r2SCAN gives NpSi (Pnma, orthorhombic) a ΔHf of -0.62 eV/atom.